Calculated properties

Within r²SCAN, cleavage through a sheet of Ag on Ru sites in the (0001) plane of Ru [P63/mmc] (3.95 Ag per nm² or 1 per 4 primitive cells of the plane, neutral cell, cut between atomic planes 2.13 Å apart, with Ag in the crystal before cleaving) is found to have a q_Bader(Ag) of -0.10 e, a nearest Ag–Ru separation of 2.704 Å and a length increase ΔL perpendicular to the sheet of 0.04 Å.
Within r²SCAN on r²SCAN+rVV10 geometries, a surface Ag atom (bonded to H and 9 Ag; 0.1 Å above the adsorbate-free surface's top heavy atom; one of 2 alike) beside the adsorbed product of the step N2H4 → NHNH2* + H* (N2H4 dissociates at a bond to H) on bare Ag(111) (coverage 0.87 per nm²) (remark: the product may have lower forms) is found to have an Ag Bader charge (ground state) of 0.06 e and a final-state Bader charge of Ag, including the core-hole charge of 0.47 e.
a single Ag interstitial in amorphous sp² BN (charge +1, mean over cells' lowest sites) was studied in r²SCAN (remark: the glass is a bond-switching model), where its net atomic charge of Ag from Bader analysis equals 0.58 e and its total spin moment M_tot equals 0.0 μ_B.
an extra Ag atom in hydrogenated amorphous silicon nitride (SiN:H) with 20% H (charge +2, mean over cells' lowest sites) was studied in r²SCAN (remark: the glass is a bond-switching model; charge or spin leaves the guest in some cells; the guest binds to a flaw of the glass in some cells), where its net atomic charge of Ag from Bader analysis equals 0.59 e and its total spin moment M_tot equals 1 μ_B.